Simulation summary

Hf3CN2 in No. 182 / LDA / density of states within about 0.4 eV of the Fermi level: 0.271 states/eV per atom
Y4MgZnS8 in No. 216, P on the S site (next to 1 Zn), with 12.5% phosphorus / LDA (remark: doubtful) / net spin moment of the cell: 0.045 μB / largest spin moment on one atom: 0.011 μB
MgCd2C3N6 in C2/m, (010) surface, 5.2 Å film / HSE06@PBE / calculated smallest direct gap: 3.422 eV
MgZnCl4 in No. 10, sheet, 2-layer / r²SCAN+D3(BJ) / calculated smallest direct gap: 5.239 eV
GeSiN2O in No. 8 / PBEsol / mean electronic relative permittivity: 3.738 / long-wavelength refractive index (mean over directions): 1.933
L10 iron palladium, (110) facet, slab thickness = 7.7 Å / PBE / net magnetic moment: 1.7 μB/atom
SnSi7C8 in No. 6, neutral missing Si atom (site 4 of 7), 32-atom simulation cell / PBEsol (remark: doubtful: the moment doesn't fit the electron count, so bands are partly filled on this k-mesh) / calculated widest gap near the Fermi level: 0.392 eV / calculated gap between filled and empty levels: 0.000 eV
HfTiSi4 in No. 38 / PET-MAD-S 1.6 (machine-learned potential) (remark: without LO-TO splitting) / highest zone-center phonon frequency: 459 cm-1
Ta4V in No. 69 / MACE-MPA-0 (machine-learned potential) (remark: without LO-TO splitting) / highest zone-center phonon frequency: 209 cm-1
NbMoS3Se in No. 156, Cl on the Se site, substituted fraction x = 1/4 / LDA / density of states within about 0.4 eV of the Fermi level: 0.285 states/eV per atom
WMoGe2Si2 in No. 99, vanadium on the W site, substituted fraction x = 1/4 / PBE / density of states within about 0.4 eV of the Fermi level: 0.245 states/eV per atom
ScGe2SbS5 in No. 156 / rVV10 / volume: 22 Å³/atom
CrB-type YGe in No. 63, (010) facet, slab thickness = 10.8 Å / PBE / work function: 2.6 eV
cubic strontium titanate in No. 221, neutral missing Sr atom, 35-atom simulation cell / r2SCAN (remark: doubtful) / net spin moment of the cell: 2 μB
Na3LiS4 in P-6m2 / HSE06@PBE / calculated smallest direct gap: 2.203 eV
Ti2Mo2CN in I-4m2, neutral Mo interstitial, 30-atom cell / PBE / density of states within about 0.4 eV of the Fermi level: 0.604 states/eV per atom